Computed values

HSE06 gives Al on Ga's site next to B on Ga's site in wurtzite GaN in P63mc (charge +1, spin 1/2, about Cs symmetry, nucleus: Ga with 4 N at 1.93 to 2.05 Å, 5.23 Å from the atom with the most spin, mean of 2 alike) a quadrupole coupling eQVzz/h of ⁶⁹Ga of 24.9 MHz, a field-gradient asymmetry η of 0.03, a net spin on the atom (in its Voronoi cell) of 0.001 electrons, a net p spin on the atom (in its PAW sphere) of 0.001 electrons and a net d spin on the atom (in its PAW sphere) of 0.001 electrons.
DD-PBE0 on HSE06 geometries gives Ir_Ga in beta-gallia (charge +1, spin 1/2, on the Ga site with 6 O at a mean 2.00 Å, about Cs symmetry, nucleus: Ga with 4 O at 1.82 to 1.91 Å, 3.36 Å from the atom with the most spin) a quadrupole coupling eQVzz/h of ⁶⁹Ga of 22.3 MHz and a net spin on the atom (in its Voronoi cell) of 0.004 electrons.